Computed values

ordered Ga0.5Al0.5P (R3m, No. 160)
functional: r2SCAN
remark: signs depend on the cell's orientation
piezoelectric charge coefficient d15: 0.7 pC/N
piezoelectric charge coefficient d22: 0.4 pC/N
piezoelectric charge coefficient d31: 0.2 pC/N
piezoelectric charge coefficient d33: -0.5 pC/N

CaMgTe2 (R-3m, No. 166), conduction-band electrons
functional: r²SCAN+SOC
peak τ-scaled power factor σS²/τ at 300 K under the constraint abs(S) ≥ 100 μV K⁻¹: 14 ×10¹⁰ W/(m K² s)

BeTe (F-43m)
functional: r2SCAN
static relative permittivity: 8.2

ErBO3 (C2/c, No. 15), absolute temperature 600 K
functional: r2SCAN
phonon frequency below which 50% of the heat is carried for a grain size of 100 nm: 68 1/cm
phonon frequency below which 90% of the heat is carried for a grain size of 100 nm: 394 1/cm

9R-BaSiO3
functional: r2SCAN
vibrational Helmholtz free energy at 50 K: 73 meV/atom
vibrational Helmholtz free energy at 100 K: 72 meV/atom
vibrational Helmholtz free energy at 200 K: 64 meV/atom
vibrational Helmholtz free energy at 298 K: 49 meV/atom
vibrational Helmholtz free energy at 600 K: -31 meV/atom
vibrational Helmholtz free energy at 1000 K: -191 meV/atom

ordered Mg0.5Zn0.5S (R3m, No. 160)
functional: r2SCAN
highest longitudinal-optic (LO) polar mode frequency: 415 1/cm

BiNiB3O7 (Aem2, No. 39)
functional: r²SCAN+U
remark: without LO-TO splitting
maximum zone-center phonon frequency (no LO-TO splitting): 1129 1/cm

Hf2TiPd4As4 (Pm, No. 6)
functional: HSE06+SOC
undoped conductivity σ divided by scattering time τ at 300 K: 14 ×10¹⁸ per Ω m s
undoped conductivity σ divided by scattering time τ at 600 K: 16 ×10¹⁸ per Ω m s
undoped conductivity σ divided by scattering time τ at 900 K: 19 ×10¹⁸ per Ω m s

AgZnInSe3 (Cm, No. 8)
functional: r²SCAN+SOC
remark: The undoped crystal's own electrons and holes change the coefficient by 10 μV/K or more up to 10¹⁹ per cm³ at 600 K and up to 10¹⁹ at 900 K, and the second set's often at heavier doping and lower temperature too. Those values, of which some even have their sign reversed, hang on the gap, and on giving electrons and holes the same relaxation time. r2SCAN usually makes a gap too narrow. HSE06 gives these bands a gap of 0.93 eV
Seebeck coefficient S of the undoped material at 300 K along the principal axis of lowest conductivity: -651 μV/K
Seebeck coefficient S of the undoped material at 600 K along the principal axis of lowest conductivity: -343 μV/K
Seebeck coefficient S of the undoped material at 900 K along the principal axis of lowest conductivity: -254 μV/K

Sr3GeSe4 (Pmm2, No. 25)
functional: r2SCAN
Kurtz–Perry effective second-harmonic generation coefficient d_KP: 91.2 pm/V
max. d_SHG (all polarizations parallel): 159 pm/V
Miller's delta: 0.501 pm/V

beta-K2Hg3Ge2S8
functional: r²SCAN and r²SCAN+rVV10
remark: signs depend on the cell's orientation
electro-optical coefficient r32: -0.83 pm/V
electro-optical coefficient r22: 0.62 pm/V

Ca3Te2S (P-3m1, No. 164)
functional: r²SCAN+rVV10
remark: without LO-TO splitting
maximum zone-center phonon frequency (no LO-TO splitting): 261 1/cm

Sc3GaC (Pm-3m, No. 221), valence-band holes
functional: HSE06+SOC
900 K Seebeck coefficient when doped to 1e+18 carriers per cubic centimeter: -11 μV/K
900 K Seebeck coefficient when doped to 1e+19 carriers per cubic centimeter: -8 μV/K
900 K Seebeck coefficient when doped to 1e+20 carriers per cubic centimeter: 15 μV/K
900 K Seebeck coefficient when doped to 1e+21 carriers per cubic centimeter: 99 μV/K

WMo2Se2S4 (P3m1)
functional: r²SCAN+rVV10 and r²SCAN
main Raman peak position: 248 1/cm
strongest Raman peak area as % of total spectral area: 37
absolute Raman scattering efficiency of the strongest line: 1600 ×10⁻⁹ per cm per sr
spectrally integrated Raman efficiency (all bands): 4300 ×10⁻⁹ per cm per sr
directionally averaged high-frequency permittivity: 11.27

Ba3Mn2O8 (R-3m, No. 166)
functional: r²SCAN+U
slope of ω(P) for the highest-energy phonon: 4.3 cm-1/GPa
Gruneisen parameter of the highest phonon mode: 0.40
minimum Grüneisen coefficient of vibrational modes with wavenumbers of at least 50 cm-1: 0.09
incompressibility: 78 GPa

fluorite-type CoSi2 (Fm-3m), at 300 K
functional: r2SCAN
frequency at which the normalised accumulated lattice thermal conductivity reaches 50%: 133 1/cm
frequency at which the normalised accumulated lattice thermal conductivity reaches 90%: 300 1/cm

HfNbO4 (I4_1md, No. 109)
functional: r2SCAN
nonpolar reference energy per atom above the polar state: 175 meV/atom

Tb(OH)2Cl (P21/m)
functional: r²SCAN+rVV10
rms atomic displacement of terbium per Cartesian direction at 298 K: 0.080 Å
rms atomic displacement of oxygen per Cartesian direction at 298 K: 0.089 Å
rms atomic displacement of hydrogen per Cartesian direction at 298 K: 0.163 Å
rms atomic displacement of chlorine per Cartesian direction at 298 K: 0.106 Å

Ag3Bi3TiS8 (R-3m, No. 166), conduction-band electrons
functional: HSE06+SOC
900 K Seebeck coefficient when doped to 1e+18 carriers per cubic centimeter: 94 μV/K
900 K Seebeck coefficient when doped to 1e+19 carriers per cubic centimeter: -520 μV/K
900 K Seebeck coefficient when doped to 1e+20 carriers per cubic centimeter: -360 μV/K
900 K Seebeck coefficient when doped to 1e+21 carriers per cubic centimeter: -183 μV/K

BaAg2SiTe3S (Cm, No. 8)
functional: r2SCAN
refractive index with the optical electric field at polar angle 75° from the z-axis and azimuthal angle 180° from the x-axis: 2.560
refractive index with the optical electric field at polar angle 15° from the z-axis and azimuthal angle 0° from the x-axis: 2.817
index of refraction for b-polarized light: 2.853

CaIn2P2 (P6_3/mmc, No. 194)
functional: r2SCAN
mean Ca on-site force constant: 68 N/m
mean In on-site force constant: 116 N/m
mean P on-site force constant: 126 N/m

SrCaMgAs2 (Cmc2_1, No. 36), absolute temperature 600 K
functional: r²SCAN+rVV10
lattice thermal conductivity along the a axis: 1.8 W/mK
b-direction phonon thermal conductivity k_ph: 1.2 W/mK
lattice thermal conductivity along [001]: 1.3 W/mK

tetragonal perovskite PbVO3
functional: r²SCAN+U and HSE06
highest longitudinal-optic (LO) polar mode frequency: 979 1/cm

HfPdPtAu (I-4m2, No. 119)
functional: r2SCAN
energy below which phonons contribute half of the electrical resistivity at 77 K: 13 meV

ZnVO3 (Cmcm)
functional: r²SCAN+U
c_v at 298 K: 0.570 J g⁻¹ K⁻¹

SrZnSbF (P4/nmm, No. 129)
functional: r2SCAN
vibrational Helmholtz free energy at 50 K: 26 meV/atom
vibrational Helmholtz free energy at 100 K: 21 meV/atom
vibrational Helmholtz free energy at 200 K: -2 meV/atom
vibrational Helmholtz free energy at 298 K: -37 meV/atom
vibrational Helmholtz free energy at 600 K: -185 meV/atom
vibrational Helmholtz free energy at 1000 K: -442 meV/atom

Ba5Se4S (Immm), holes
functional: r²SCAN+SOC
maximum PF/τ at 300 K: 12 ×10¹⁰ W/(m K² s)
maximum PF/τ at 600 K: 33 ×10¹⁰ W/(m K² s)
maximum PF/τ at 900 K: 51 ×10¹⁰ W/(m K² s)

Cu4HfTe4 (I-42m, No. 121)
functional: r²SCAN+SOC
remark: The undoped crystal's own electrons and holes change the coefficient by 10 μV/K or more up to 10¹⁸ per cm³ at 900 K, and the second set's often at heavier doping and lower temperature too. Those values hang on the gap, and on giving electrons and holes the same relaxation time. r2SCAN usually makes a gap too narrow. HSE06 gives these bands a gap of 1.88 eV
intrinsic thermopower at 900 K with a scattering rate proportional to the density of states: 132 μV/K

BaPd(SeO3)2 (C2/c, No. 15), absolute temperature 300 K
functional: r2SCAN
cubic anharmonic force as a percentage of the harmonic force at classical thermal displacements: 17
4ph percentage of the scattering rate of heat-carrying modes: 26
percent of lattice heat conduction due to interband phonon tunneling: 20

K2Sn2Si2O7 (P-3m1, No. 164)
functional: r2SCAN
rms atomic displacement of potassium per Cartesian direction at 0 K: 0.061 Å
rms atomic displacement of tin per Cartesian direction at 0 K: 0.037 Å
rms atomic displacement of silicon per Cartesian direction at 0 K: 0.042 Å
rms atomic displacement of oxygen per Cartesian direction at 0 K: 0.061 Å

Cu2CdSiTeSe3 (Cm)
functional: r2SCAN
formation energy per atom: -0.40 eV atom⁻¹

ordered In0.5Al0.5N (Pmc2_1, No. 26)
functional: r2SCAN
average linear CTE at 1000 K: 5.8 ppm/K
average linear CTE at 1300 K: 6.0 ppm/K